Calculated properties

Compound	Space group	Functional	Remark	Result
RhPt	P4/mmm, tetragonal	GGA-PBE	-	D(E) averaged from about 0.4 eV below to about 0.4 eV above EF 1.671 states/eV per atom; alloy formation energy referenced to the Fm-3m phases of platinum and rhodium -5.588 meV per atom
D022 NbAl3	-	GGA-PBEsol	-	D(E) averaged from about 0.4 eV below to about 0.4 eV above EF 0.155 states/eV per atom; GH 110.7 GPa; Hill-averaged Young's modulus 260.4 GPa; C11 258.4 GPa; C12 101.1 GPa; C13 50.48 GPa
NiOsAl2	P4/mmm, tetragonal	LDA	-	D(E) averaged from about 0.4 eV below to about 0.4 eV above EF 0.279 states/eV per atom
SrCaPd4P4	Cmmm	GGA-PBEsol	-	D(E) averaged from about 0.4 eV below to about 0.4 eV above EF 0.379 states/eV per atom; GH 54.86 GPa; Hill-averaged Young's modulus 143.2 GPa; maximum zone-centre phonon frequency ω_max of the modelled cell 409.1 1/cm; energy of mixing ΔE_mix (reference states: SrPd2P2 and CaPd2P2, both in space group I4/mmm) 3.099 meV per atom; isotropic Poisson ratio (VRH) 0.306
AlB2-type HfB2	P6/mmm, hexagonal	GGA-PBE	-	D(E) averaged from about 0.4 eV below to about 0.4 eV above EF 0.091 states/eV per atom
HfTi3H8	I4/mmm, tetragonal	GGA-PBEsol	-	D(E) averaged from about 0.4 eV below to about 0.4 eV above EF 0.364 states/eV per atom; maximum zone-centre phonon frequency ω_max of the modelled cell 1406 1/cm; energy of mixing ΔE_mix (reference states: TiH2 and HfH2, both in space group I4/mmm) 4.827 meV per atom
body-centered cubic Ba	-	r²SCAN	-	D(E) averaged from about 0.4 eV below to about 0.4 eV above EF 1.272 states/eV per atom
La3ZnAg2	P-3m1, trigonal	r²SCAN	-	D(E) averaged from about 0.4 eV below to about 0.4 eV above EF 0.926 states/eV per atom; energy of mixing ΔE_mix (reference states: LaZn and LaAg, both in space group Pm-3m) 2.808 meV per atom
NiOs3Al4	Im-3m	vdW-DF-C09	-	D(E) averaged from about 0.4 eV below to about 0.4 eV above EF 0.624 states/eV per atom; energy of mixing ΔE_mix (reference states: OsAl and NiAl, both in space group Pm-3m) -5.751 meV per atom
rock-salt TiC	Fm-3m, cubic	GGA-PBE	-	D(E) averaged from about 0.4 eV below to about 0.4 eV above EF 0.164 states/eV per atom; Drude ħω_p (rms average over x, y and z) 3.588 eV; directionally averaged resistivity–mean free path product 23.40 10⁻¹⁶ Ω m²
rock-salt LaSb	Fm-3m	PW91	-	D(E) averaged from about 0.4 eV below to about 0.4 eV above EF 0.179 states/eV per atom
Hf3ZrN4	Pm-3m, cubic	WC	-	D(E) averaged from about 0.4 eV below to about 0.4 eV above EF 0.310 states/eV per atom
CaPb	P4/mmm	WC	-	D(E) averaged from about 0.4 eV below to about 0.4 eV above EF 0.443 states/eV per atom
Rh	Fm-3m	r²SCAN	-	D(E) averaged from about 0.4 eV below to about 0.4 eV above EF 1.291 states/eV per atom
Ag3Rh	Pm-3m, cubic	GGA-PBEsol	-	D(E) averaged from about 0.4 eV below to about 0.4 eV above EF 0.740 states/eV per atom; maximum zone-centre phonon frequency ω_max of the modelled cell 202.8 1/cm; alloy formation energy referenced to the Fm-3m phases of rhodium and silver 237.5 meV per atom
rock-salt ZrC	Fm-3m, cubic	rev-vdW-DF2	-	D(E) averaged from about 0.4 eV below to about 0.4 eV above EF 0.165 states/eV per atom; Drude ħω_p (rms average over x, y and z) 3.159 eV; directionally averaged resistivity–mean free path product 31.43 10⁻¹⁶ Ω m²
Ir	-	GGA-PBEsol	-	D(E) averaged from about 0.4 eV below to about 0.4 eV above EF 0.941 states/eV per atom
Hf3Ti	Pm-3m, cubic	PW91	-	D(E) averaged from about 0.4 eV below to about 0.4 eV above EF 1.497 states/eV per atom
LiAg3	Pm-3m	r²SCAN+D4	-	D(E) averaged from about 0.4 eV below to about 0.4 eV above EF 0.306 states/eV per atom
CsCl-type YZn	-	LDA (VWN)	doubtful	D(E) averaged from about 0.4 eV below to about 0.4 eV above EF 0.928 states/eV per atom
HfBe	Cmmm, orthorhombic	LDA	-	D(E) averaged from about 0.4 eV below to about 0.4 eV above EF 0.324 states/eV per atom
SrFe2As2	Fmmm, orthorhombic	GGA-PBEsol	-	D(E) averaged from about 0.4 eV below to about 0.4 eV above EF 0.741 states/eV per atom; GH 47.75 GPa; Hill-averaged Young's modulus 120.2 GPa; isotropic Poisson ratio (VRH) 0.259; speed of sound (longitudinal, polycrystalline) 4.684 km s⁻¹; transverse acoustic velocity vT in polycrystalline form 2.674 km s⁻¹
Ca3Ag	Pm-3m, cubic	r²SCAN	doubtful	D(E) averaged from about 0.4 eV below to about 0.4 eV above EF 0.877 states/eV per atom
TaMo2B6	R-3m, rhombohedral	GGA-PBE	-	D(E) averaged from about 0.4 eV below to about 0.4 eV above EF 0.374 states/eV per atom
Cu	-	GGA-PBE	-	D(E) averaged from about 0.4 eV below to about 0.4 eV above EF 0.338 states/eV per atom
AgIr	P4/mmm, tetragonal	LDA	-	D(E) averaged from about 0.4 eV below to about 0.4 eV above EF 1.305 states/eV per atom; maximum site-projected spin moment 0.000 Bohr magnetons
ZrTa3C4	Pm-3m, cubic	r²SCAN	-	D(E) averaged from about 0.4 eV below to about 0.4 eV above EF 0.281 states/eV per atom
Mg3In	P63/mmc, hexagonal	LDA	-	D(E) averaged from about 0.4 eV below to about 0.4 eV above EF 0.413 states/eV per atom
Mg5Cd	P-62m	RPBE	-	D(E) averaged from about 0.4 eV below to about 0.4 eV above EF 0.356 states/eV per atom; maximum zone-centre phonon frequency ω_max of the modelled cell 253.5 1/cm
rock-salt HfC	Fm-3m	GGA-PBE	-	D(E) averaged from about 0.4 eV below to about 0.4 eV above EF 0.148 states/eV per atom
bcc Na	-	r²SCAN	-	D(E) averaged from about 0.4 eV below to about 0.4 eV above EF 0.439 states/eV per atom
Hf2ZrB6	R-3m, rhombohedral	GGA-PBE	-	D(E) averaged from about 0.4 eV below to about 0.4 eV above EF 0.092 states/eV per atom; energy of mixing ΔE_mix (reference states: HfB2 and ZrB2, both in space group P6/mmm) -0.025 meV per atom